Computed values

Within transition-state theory on rev-vdW-DF2 with r2SCAN+rVV10's prefactor, a single Mo adatom on monolayer MoTe<sub>2</sub> (remark: the same calculation in r2SCAN+rVV10 missed its lab check on barriers; the adatom is metastable, as it's lower once it enters or rearranges the surface; assumes that the spin changes freely along the path; functionals disagree on its spin) is found to have a rate per path of hopping in the easiest direction (25 °C) of 6.5e+07 s⁻¹, a rate per path of hopping in the easiest direction (100 °C) of 5.5e+08 s⁻¹, a rate per path of hopping in the easiest direction (250 °C) of 6.4e+09 s⁻¹ and a rate per path of hopping in the easiest direction (400 °C) of 2.5e+10 s⁻¹.
a single Cu adatom on one pseudomorphic layer of Pd grown on Ru(0001) was studied in transition-state theory on PBEsol with r2SCAN+rVV10's prefactor (remark: not checked against measurements; the added element's arrangement is assumed), where its rate per path of hopping in the easiest direction (25 °C) equals 3.8e+10 s⁻¹ and its rate per path of hopping in the easiest direction (100 °C) equals 8.4e+10 s⁻¹.
a single Ir adatom on Mo(110) under 1.5% of biaxial tension was studied in transition-state theory on PBEsol with r2SCAN+rVV10's prefactor (remark: not checked against measurements), where its rate per path of hopping in the easiest direction (25 °C) equals 0.042 s⁻¹, its rate per path of hopping in the easiest direction (100 °C) equals 21 s⁻¹, its rate per path of hopping in the easiest direction (250 °C) equals 25000 s⁻¹ and its rate per path of hopping in the easiest direction (400 °C) equals 1.3e+06 s⁻¹.
an isolated Pt adatom on Ti(0001) was studied in transition-state theory on RPBE with PBEsol's prefactor (remark: the same calculation in r2SCAN+rVV10 missed its lab check on barriers), where its rate per path of hopping in the easiest direction (25 °C) equals 2.1e+08 s⁻¹, its rate per path of hopping in the easiest direction (100 °C) equals 1.4e+09 s⁻¹, its rate per path of hopping in the easiest direction (250 °C) equals 1.1e+10 s⁻¹ and its rate per path of hopping in the easiest direction (400 °C) equals 3.7e+10 s⁻¹.
a Cu adatom on bare InAs(110) was studied in transition-state theory on rev-vdW-DF2 with r2SCAN+rVV10's prefactor (remark: the same calculation in r2SCAN+rVV10 missed its lab check on barriers; the adatom is metastable, as it's lower once it enters or rearranges the surface; the prefactor is assumed, and may be tenfold off), where its rate per path of hopping in the easiest direction (25 °C) equals 5.3e+08 s⁻¹, its rate per path of hopping in the easiest direction (100 °C) equals 2.7e+09 s⁻¹, its rate per path of hopping in the easiest direction (250 °C) equals 1.7e+10 s⁻¹ and its rate per path of hopping in the easiest direction (400 °C) equals 4.9e+10 s⁻¹.
a single Ru atom adsorbed on Ir(111) at a biaxial strain of −1.5% was studied in transition-state theory on PBEsol with r2SCAN+rVV10's prefactor (remark: not checked against measurements), where its rate per path of hopping in the easiest direction (25 °C) equals 6e+07 s⁻¹, its rate per path of hopping in the easiest direction (100 °C) equals 4.9e+08 s⁻¹, its rate per path of hopping in the easiest direction (250 °C) equals 5.4e+09 s⁻¹ and its rate per path of hopping in the easiest direction (400 °C) equals 2e+10 s⁻¹.
a single Ru adatom on Cu(111) with In in a quarter of its top layer was studied in transition-state theory on PBEsol with r2SCAN+rVV10's prefactor (remark: not checked against measurements; functionals disagree on its spin; the added element's arrangement is assumed), where its rate per path of hopping in the easiest direction (25 °C) equals 3.3 s⁻¹, its rate per path of hopping in the easiest direction (100 °C) equals 810 s⁻¹, its rate per path of hopping in the easiest direction (250 °C) equals 420000 s⁻¹ and its rate per path of hopping in the easiest direction (400 °C) equals 1.4e+07 s⁻¹.
Within transition-state theory on r2SCAN+rVV10, a single Mo atom adsorbed on Ta(110) at a biaxial strain of −3% (remark: not checked against measurements) is found to have a rate per path of hopping in the easiest direction (25 °C) of 660 s⁻¹, a rate per path of hopping in the easiest direction (100 °C) of 57000 s⁻¹, a rate per path of hopping in the easiest direction (250 °C) of 9.2e+06 s⁻¹ and a rate per path of hopping in the easiest direction (400 °C) of 1.5e+08 s⁻¹.
Within transition-state theory on RPBE with r2SCAN+rVV10's prefactor, a single Ru adatom on the W(110) surface whose outermost layer is one-quarter Ir (remark: not checked against measurements; the added element's arrangement is assumed) is found to have a rate per path of hopping in the easiest direction (25 °C) of 6.2e-05 s⁻¹, a rate per path of hopping in the easiest direction (100 °C) of 0.13 s⁻¹, a rate per path of hopping in the easiest direction (250 °C) of 740 s⁻¹ and a rate per path of hopping in the easiest direction (400 °C) of 92000 s⁻¹.
Pd on graphene (one adsorbed atom) was studied in transition-state theory on PBEsol with r2SCAN+rVV10's prefactor (remark: the same calculation in r2SCAN+rVV10 missed its lab check on barriers; only a scale, as the barrier is under 3 kT), where its rate per path of hopping in the easiest direction (25 °C) equals 3.6e+11 s⁻¹, its rate per path of hopping in the easiest direction (100 °C) equals 5e+11 s⁻¹, its rate per path of hopping in the easiest direction (250 °C) equals 7.4e+11 s⁻¹ and its rate per path of hopping in the easiest direction (400 °C) equals 9.1e+11 s⁻¹.
Within transition-state theory on rev-vdW-DF2 with r2SCAN+rVV10's prefactor, a single Ir_ad on Si(111) with all top-layer Si atoms singly F-terminated (remark: the same calculation in r2SCAN+rVV10 missed its lab check on barriers; it lies within the top layers, so is no ordinary adatom; an idealized termination) is found to have a rate per path of hopping in the easiest direction (25 °C) of 3.4e-20 s⁻¹, a rate per path of hopping in the easiest direction (100 °C) of 8e-14 s⁻¹, a rate per path of hopping in the easiest direction (250 °C) of 1.5e-06 s⁻¹ and a rate per path of hopping in the easiest direction (400 °C) of 0.016 s⁻¹.
an isolated Co adatom on Rh(100) was studied in transition-state theory on RPBE with r2SCAN+rVV10's prefactor (remark: the same calculation in r2SCAN+rVV10 missed its lab check on barriers), where its rate per path of hopping in the easiest direction (25 °C) equals 0.57 s⁻¹, its rate per path of hopping in the easiest direction (100 °C) equals 220 s⁻¹, its rate per path of hopping in the easiest direction (250 °C) equals 190000 s⁻¹ and its rate per path of hopping in the easiest direction (400 °C) equals 8e+06 s⁻¹.
a single carbon adatom on the clean tantalum-terminated (0001) surface of θ-TaN was studied in transition-state theory on rev-vdW-DF2 (remark: the same calculation in r2SCAN+rVV10 missed its lab check on barriers), where its rate per path of hopping in the easiest direction (25 °C) equals 1800 s⁻¹, its rate per path of hopping in the easiest direction (100 °C) equals 160000 s⁻¹, its rate per path of hopping in the easiest direction (250 °C) equals 2.7e+07 s⁻¹ and its rate per path of hopping in the easiest direction (400 °C) equals 4.5e+08 s⁻¹.
Within transition-state theory on PBEsol with r2SCAN+rVV10's prefactor, a single Al adatom on Au(111) (remark: the same calculation in r2SCAN+rVV10 missed its lab check on barriers; only a scale, as the barrier is under 3 kT) is found to have a rate per path of hopping in the easiest direction (100 °C) of 2.2e+11 s⁻¹, a rate per path of hopping in the easiest direction (250 °C) of 4.9e+11 s⁻¹ and a rate per path of hopping in the easiest direction (400 °C) of 7.8e+11 s⁻¹.
Within transition-state theory on r2SCAN+rVV10, an isolated Au atom on TiN(111) precovered with 1 ML of NH at the next-layer N positions (remark: this method missed its lab check on barriers; an idealized termination; only a scale, as the barrier is under 3 kT) is found to have a rate per path of hopping in the easiest direction (25 °C) of 2.6e+11 s⁻¹, a rate per path of hopping in the easiest direction (100 °C) of 3.1e+11 s⁻¹, a rate per path of hopping in the easiest direction (250 °C) of 3.7e+11 s⁻¹ and a rate per path of hopping in the easiest direction (400 °C) of 4.1e+11 s⁻¹.
a single Cu adatom on the Co(0001) surface whose outermost layer is one-quarter Al was studied in transition-state theory on RPBE (remark: not checked against measurements; the added element's arrangement is assumed), where its rate per path of hopping in the easiest direction (25 °C) equals 1.4e+07 s⁻¹, its rate per path of hopping in the easiest direction (100 °C) equals 1.4e+08 s⁻¹, its rate per path of hopping in the easiest direction (250 °C) equals 2.1e+09 s⁻¹ and its rate per path of hopping in the easiest direction (400 °C) equals 9.2e+09 s⁻¹.
a single Ir adatom on bare NiAl(110) was studied in transition-state theory on r2SCAN+rVV10 (remark: this method missed its lab check on barriers), where its rate per path of hopping in the easiest direction (25 °C) equals 2.6 s⁻¹, its rate per path of hopping in the easiest direction (100 °C) equals 670 s⁻¹, its rate per path of hopping in the easiest direction (250 °C) equals 370000 s⁻¹ and its rate per path of hopping in the easiest direction (400 °C) equals 1.2e+07 s⁻¹.
Within transition-state theory on r2SCAN+rVV10, a single H adatom on Pt(111) (remark: this method missed its lab check on barriers; the program warned about an electronic state; only a scale, as the barrier is under 3 kT) is found to have a rate per path of hopping in the easiest direction (100 °C) of 7.3e+11 s⁻¹, a rate per path of hopping in the easiest direction (250 °C) of 1.7e+12 s⁻¹ and a rate per path of hopping in the easiest direction (400 °C) of 2.7e+12 s⁻¹.
an isolated Ru adatom on clean β-Mo<sub>2</sub>N(001) was studied in transition-state theory on RPBE with rev-vdW-DF2's prefactor (remark: the same calculation in r2SCAN+rVV10 missed its lab check on barriers), where its rate per path of hopping in the easiest direction (25 °C) equals 0.015 s⁻¹, its rate per path of hopping in the easiest direction (100 °C) equals 9.8 s⁻¹, its rate per path of hopping in the easiest direction (250 °C) equals 16000 s⁻¹ and its rate per path of hopping in the easiest direction (400 °C) equals 990000 s⁻¹.